Solute Sb atoms in IrO<sub>2</sub> (P4<sub>2</sub>/mnm) (chemical potentials bounded by the elemental phases or spontaneous vacancy formation, competing compounds not considered) was studied in RPBE on r²SCAN geometries (remark: the same calculation in r2SCAN missed its lab check; this route is in doubt), where its equilibrium activation energy for diffusion by the Ir vacancy mechanism, relative to its most stable site (Ir-rich limit) equals 6.17 eV and its activation energy for Ir-vacancy-mediated diffusion at equilibrium under O-rich conditions, referenced to the most stable site equals 4.34 eV.